DFT results

| Formula | Symmetry | Theory | Result |
|---|---|---|---|
| monoclinic FeCoGe2 (10-2) | No. 4 | r²SCAN | WF 4.57 eV |
| orthorhombic Ca2GaAlO5 | No. 46 | r²SCAN | hydrostatic piezoelectric charge coefficient 1.7 pC/N; minimum principal converse piezoelectric coefficient d with the field along the polar axis -2.9 pC/N; max. piezoelectric shear coefficient d_shear 6.4 pC/N; k²_max (thickness-shear mode) 2.2 % |
| orthorhombic InSbSe3 | No. 62 | HSE06+D3 | formation energy -0.47 eV/atom |
| tetragonal InPb2Bi | No. 123 | r²SCAN+rVV10 | shear modulus μ 9 GPa; tensile modulus 26 GPa |